Calculated properties

When a surface Hf atom (bonded to 5 O, and to 2 O of the adsorbate; 0.9 Å below the adsorbate-free surface's top heavy atom; one of 2 alike) beside reacted O3 (split into O2 (on Hf) and O (on Hf and O)) on clean (001) face of HfO₂ in the monoclinic phase (0.95 nm⁻² coverage) is calculated with r2SCAN on r2SCAN+rVV10 geometries (remark: the surface is metastable, as it has a lower form; other products may be lower), the Bader charge on Hf in the ground state is 2.64 e, the Bader charge of Hf with the core hole (hole charge included) is 2.77 e and the peak-to-peak variation of the initial-state hafnium 4f7/2 shift among like atoms is 0.08 eV.